Within HISS, a regular In-O bond near the interface of Al₂O₃-covered In₀.₅Ga₀.₅As(001) (cation-terminated) (0.5 Å into the amorphous Al2O3 from interface 1, the upper cation-terminated (001) face of In0.5Ga0.5As against Al2O3, total charge 0, reaction: In-O + H2O → In-OH + H-O) (remark: one path at one site in one model; the products have a lower arrangement; not checked against measurements) is found to have a backward barrier of 0.74 eV and an energy of the final state relative to the initial state of -0.26 eV.
Within rev-vdW-DF2//r2SCAN+rVV10, the reaction Zr(NMe2)4 → Zr(NMe2)3* + NMe2* (dissociative adsorption) on clean wurtzite ZnO(101̄0) surface (lateral cell area of 1.34 nm²) (remark: r2SCAN+rVV10 missed its lab check on barriers; a higher saddle may lie on the way; crowded by its periodic images; the saddle covers only a later part of the step; the saddle covers only part of the step) is found to have a reverse activation barrier Ea(rev) of 0.08 eV.
The etch step *Y + *OH + HF(g) + HF(g) → *Y-F + HF(g) + H2O(g) (HF turning OH into H2O, with a second HF as the proton's relay) on hydroxylated bixbyite Y2O3(111), with 3.1 bridging OH per nm² (A = 1.94 nm² per surface cell) was studied in r2SCAN+rVV10 (remark: not checked against measurements; a barrierless path may exist; a higher saddle may lie on the way; the product is barely a minimum; the saddle covers only a later part of the step; the saddle covers only part of the step; the saddle may be that of another motion), where its backward barrier from the adsorbed product state equals 0.03 eV.
Within HSE06-D3(BJ)//r2SCAN+rVV10, the reaction O-Zr(NMe2)3* + N2H4 → O-Zr(NMe2)2(NHNH2)* + HNMe2 (co-reactant's ligand exchange; following O-H* + Zr(NMe2)4 → O-Zr(NMe2)3* + HNMe2; the grafted Zr is bonded to one O and one OH of the surface) on α-cristobalite SiO2(101) with 4.9 single silanols per nm² (1.63 nm² cell) (remark: r2SCAN+rVV10 missed its lab check on barriers; a barrierless path may exist; other bonds change too; the starting surface has a lower form) is found to have a backward activation energy from the adsorbed product complex of 0.85 eV.
Within RPBE, a pristine Hf–O bond near the a-HfO₂/a-SiO₂ interface (structural model 2) (0.9 Å into the amorphous HfO2 from interface 1, total charge 0, reaction: among the atoms of Hf-O + H2, a step that breaks Hf-O and H-H and forms Hf-O, Hf-H, Hf-O and O-H) (remark: one path at one site in one model; a more direct path may be much lower; may include a change elsewhere in the stack; the end differs between HSE06 and r2SCAN; not checked against measurements) is found to have a backward barrier of 0.16 eV.
Within RPBE//r2SCAN+rVV10, the reaction BH3(g) → BH2* + H* (dissociative adsorption) at neighbouring atoms of two dimers in one row (bare Si and bare Si) on 2×1 reconstruction of the clean Si(001) surface (lateral cell area of 2.36 nm²) (remark: r2SCAN+rVV10 missed its lab check on barriers; a higher saddle may lie on the way; the path was followed in a higher electronic state; the saddle covers only a later part of the step; the saddle covers only part of the step) is found to have a reverse activation barrier Ea(rev) of 0.37 eV.
Within r2SCAN+rVV10, the etch step (*Si)Ge(OH)3 + H2O(g) → *SiH + Ge(OH)4(g) (H2O breaking the last Ge-Si back bond; once the site has reacted with 2 H2O) on Si₀.₅Ge₀.₅(100)-(2×1):H (one H per dimer atom) (at the germanium atom originally bound to oxygen at 1.78, 1.79 and 1.80 Å and to silicon at 2.39 Å, with the 2.39 Å bond being cleaved, 1.22 nm² slab model) (remark: this method missed its lab check on barriers; a lower path may exist; may include the relief of strain in an etched pit; one random arrangement of the alloy) is found to have a backward barrier from the surface-bound products of 1.95 eV.
Al₂SiO₅/GaN(0001) interface with a nearby oxygen vacancy (2.4 Å into the amorphous Al2SiO5 from interface 1, the Ga face, (0001), of GaN against Al2SiO5, total charge 0, reaction: Si-Si + H2 → Si-H + H-Si) was studied in RPBE (remark: one path at one site in one model; not checked against measurements), where its backward barrier equals 2.14 eV.